Computed values

Crystal & Case & Method & Remark & Result \\
\hline
SiF(CH3)2* → SiFCH3* + CH3* on Ir(111) & - & harmonic transition-state theory on rev-vdW-DF2 & this method missed its lab check on barriers & log10 of the forward rate constant in s⁻¹ at 200 °C 9.2; log10 of the forward rate constant in s⁻¹ at 300 °C 9.7; log10 of the forward rate constant in s⁻¹ at 400 °C 10.0; log10(k_rev/s⁻¹) at 300 °C, per site at unit coverages 4.9 \\
the reaction AlHCl2* → AlHCl* + Cl* on Rh(111) & - & harmonic transition-state theory on RPBE//rev-vdW-DF2 & - & log10 of the forward rate constant in s⁻¹ at 200 °C 9.8; log10 of the forward rate constant in s⁻¹ at 300 °C 10.3; log10 of the forward rate constant in s⁻¹ at 400 °C 10.6; log10 of the reaction probability per gas-surface collision at 300 °C 0.0 \\
dissociation of adsorbed BC into adsorbed B and C on the Al-terminated (110) surface of Al3Ti & - & harmonic transition-state theory on rev-vdW-DF2 & this method missed its lab check on barriers; the saddle has no imaginary mode on a rigid slab; the surface itself rearranges & log10 of the forward rate constant in s⁻¹ at 200 °C -7.7; log10 of the forward rate constant in s⁻¹ at 300 °C -4.1; log10 of the forward rate constant in s⁻¹ at 400 °C -1.5 \\
surface reaction CH3C(O)2CHC(CH2)O_ads → CH3C(O)2CC(CH2)O_ads + H_ads on single-crystal Mo(111) & - & harmonic transition-state theory on rev-vdW-DF2 & this method missed its lab check on barriers & log10 of the forward rate constant in s⁻¹ at 200 °C 5.6; log10 of the forward rate constant in s⁻¹ at 300 °C 6.9; log10 of the forward rate constant in s⁻¹ at 400 °C 7.9; log10(k_rev/s⁻¹) at 300 °C, per site at unit coverages 4.5 \\
CH3C(C)CC(CH3)CO* → CH3C(C)CCCH3* + CO* on Ru(10-11) & - & harmonic transition-state theory on RPBE//rev-vdW-DF2 & - & log10 of the forward rate constant in s⁻¹ at 200 °C 5.7; log10 of the forward rate constant in s⁻¹ at 300 °C 7.2; log10 of the forward rate constant in s⁻¹ at 400 °C 8.3; log10(k_rev/s⁻¹) at 300 °C, per site at unit coverages -0.4 \\
the reaction Al(CH3)2* → Al(CH3)* + CH3* on Cu(111) & - & harmonic transition-state theory on rev-vdW-DF2 & this method missed its lab check on barriers & log10 of the forward rate constant in s⁻¹ at 200 °C 5.9; log10 of the forward rate constant in s⁻¹ at 300 °C 6.8; log10 of the forward rate constant in s⁻¹ at 400 °C 7.5; log10(k_rev/s⁻¹) at 300 °C, per site at unit coverages 10.1 \\
Al(Me-amd)(CH3)(ads) → Al(CH3)(ads) + Me-amd(ads) on NiAl(110) (Al/Ni-terminated) & Me-amd: N,N'-dimethylacetamidinate & harmonic transition-state theory on r2SCAN+rVV10//rev-vdW-DF2 & the same calculation in rev-vdW-DF2 missed its lab check on barriers; DFT didn't follow the whole path & log10 of the forward rate constant in s⁻¹ at 200 °C 6.3; log10 of the forward rate constant in s⁻¹ at 300 °C 7.2; log10 of the forward rate constant in s⁻¹ at 400 °C 7.8; log10(k_rev/s⁻¹) at 300 °C, per site at unit coverages 10.2 \\
surface reaction CHCHCHC_ads → CCHCHC_ads + H_ads on single-crystal W(110) & - & harmonic transition-state theory on rev-vdW-DF2 & this method missed its lab check on barriers & log10 of the forward rate constant in s⁻¹ at 200 °C 7.5; log10 of the forward rate constant in s⁻¹ at 300 °C 8.5; log10 of the forward rate constant in s⁻¹ at 400 °C 9.2; log10(k_rev/s⁻¹) at 300 °C, per site at unit coverages 4.7 \\